Calculated properties

monoclinic HfO2 (P21/c), La on Hf's site next to Nb on Hf's site, charge +1, spin 1/2, about C1 symmetry, nucleus: O with 1 O at 2.09 Å and 4 Hf at 2.20 to 2.50 Å, with the most spin
functional: DD-PBE0 on HSE06 geometries
isotropic ¹⁷O hyperfine coupling a: -71.3 MHz
axial ¹⁷O hyperfine coupling b (A∥ = a + 2b): -76.7 MHz
quadrupole coupling eQVzz/h of ¹⁷O: -7.26 MHz
net spin on the atom (in its Voronoi cell): 0.470 electrons

alpha-Al2O3 (R-3c), Ga on Al's site next to Zn on Al's site, charge +1, spin 1, about C1 symmetry, nucleus: O with 2 Al at 1.85 to 1.94 Å, 1 Zn at 1.92 Å and 1 Ga at 2.08 Å, 2.86 Å from the atom with the most spin
functional: DFT-HSE06
remark: HSE06, which gave the structure, may spread the hole too far
isotropic ¹⁷O hyperfine coupling a: -11.1 MHz
axial ¹⁷O hyperfine coupling b (A∥ = a + 2b): -16.6 MHz
quadrupole coupling eQVzz/h of ¹⁷O: -5.37 MHz
field-gradient asymmetry η: 0.54
net spin on the atom (in its Voronoi cell): 0.199 electrons
net s spin on the atom (in its PAW sphere): 0.004 electrons

β-Ga2O3 (C2/m), Fe on Ga's site next to Zn on Ga's site, charge 0, spin 2, on the Ga site with 4 O at a mean 1.84 Å and the Ga site with 6 O at a mean 2.00 Å, about C1 symmetry, nucleus: O with 3 Ga at 1.86 to 2.06 Å and 1 Fe at 2.13 Å, 2.13 Å from the atom with the most spin
functional: DFT-HSE06
isotropic ¹⁷O hyperfine coupling a: -10.7 MHz
axial ¹⁷O hyperfine coupling b (A∥ = a + 2b): -3.00 MHz
quadrupole coupling eQVzz/h of ¹⁷O: -2.20 MHz
field-gradient asymmetry η: 0.03
net spin on the atom (in its Voronoi cell): 0.060 electrons
net s spin on the atom (in its PAW sphere): 0.005 electrons